Simulation summary

[ωB97M(2)//PBE0-D3(BJ)] gas-phase reaction BCl3 + H2S → BCl2(SH) + HCl (remark: not checked against measurements; the barrier from the reactants' complex may be much higher): activation enthalpy at 298 K (one step, from separated reactants) = 93.4 kJ/mol
[ωB97X-D3(BJ)] gaseous Se(SMe)2⁻, doublet, anion of: bis(methanethiolato)selenium: zero-point energy = 2.092 eV
[r2SCAN-D4/SMD//B3LYP-D4] reaction of Ge(OH)₃-OH with HF in water that breaks the Ge-O bond, 3 added explicit waters, c(etchant) = 1 mol/L, along the associative path (remark: this method missed its lab check): Gibbs energy barrier at 25 °C (largest rise from the reactants or any minimum reached first) = 28.5 kJ/mol, log10 of the Eyring rate per bond in s⁻¹ (25 °C, 1 mol/L of etchant) = 7.8
[B2GP-PLYP-D3(BJ)//ωB97X-D3(BJ)] gas-phase dissociative ionization e⁻ + MoO(acac) → MoO⁺ + acac + 2 e⁻, acac: acetylacetonato (remark: not checked against measurements; a ground state's spin is unsure): thermochemical threshold energy at 0 K = 12.73 eV
[r2SCAN+rVV10] α-quartz SiO2(0001) with 9.7 geminal silanols per nm², etch step (*O)2SiF2 + CHF3(g) → (*O)SiF3 + *OCHF2 (CHF3 breaking the Si-O back bond), 1.44 nm² cell: change in the cell's outward dipole (with the products adsorbed, from the surface before the step) = -0.21 e Å
[r2SCAN meta-GGA] Mg at the coincidence interface of Cu(111) with N-terminated TiN(111), substituting on the most compressed Cu site, one solute atom per 0.66 nm², matched at 4:3 surface cells, rotated by 30°, TiN strained by -2.4% and -2.4% (remark: not checked against measurements; an idealized interface, with no sites tried inside the TiN; the two sides sheared, so it depends on the coverage): segregation energy from a substitutional site in bulk Cu (negative if bound) = -0.12 eV
[r2SCAN meta-GGA] amorphous indium gallium zinc oxide with an atomic ratio of In:Ga:Zn = 1:2:1, Ga atom (bonded to 4 O at 1.80 to 1.87 Å), sample 1, generated by quenching, no defect introduced (remark: such values missed their lab check; a learned potential made the glass): quadrupole coupling C_Q of ⁷¹Ga = 29.6 MHz, field-gradient asymmetry η = 0.45
[r2SCAN+rVV10 + harmonic transition-state theory on rescaled r2SCAN geometries and vibrations] AlCo (Pm-3m), Sᵢ migration, P_H₂S = P_H₂ = 1 bar, hypothetical dilute solution with compound formation suppressed (remark: not checked against measurements; run without spin, though r2SCAN would give the crystal moments; the small cell strains the interstitial, raising its energy; the small cell strains the saddle, raising its energy): log10 of the permeability in atoms/(m s) (100 °C) = -70.0, log10 of the permeability in atoms/(m s) (400 °C) = -30.0, log10 of the permeability in atoms/(m s) (800 °C) = -11.3
[r2SCAN-D4//ωB97X-D3(BJ)] gas-phase dissociative ionization e⁻ + MoCl5(NHMe) → MoCl5 + NHMe⁺ (rearranged) + 2 e⁻ (remark: not checked against measurements): thermochemical threshold energy at 0 K = 7.79 eV
[r2SCAN with HSE06 band edges] B-O₅Ta₂, Gd(Ta), μi = μi(pure element) for every species (remark: the guest's 4f shell is frozen; not checked against measurements): formation energy with Fermi level in mid gap = 1.64 eV, most stable charge with Fermi level in mid gap = -2 e
[transition-state theory on optB88-vdW//r2SCAN+rVV10] bare Cu(111), bis(ethylcyclopentadienyl)ruthenium adsorbed on a full inhibitor layer of benzotriazole (bound by benzotriazole → C6H4N3* + ½ H2; 4.7 per nm²), 1.48 nm² cell, gas at 10 Pa (remark: not checked against measurements; with estimated vibrations): log10 of the equilibrium fractional coverage by the intact molecule, ignoring reactions (250 °C) = -7.9
[HISS] N-for-O substitution in amorphous In-Zn oxide with 5 In to every 1 Zn, former O site (4 × In, originally 2.08, 2.13, 2.17, 2.27 Å), EF at CB edge, vs. 1/2 N₂ and 1/2 O₂ (remark: a learned potential made the glass; not checked against measurements, and a related check on crystals missed; a single hole may be bound too weakly; one site in one model): formation energy (charge 0) = 5.21 eV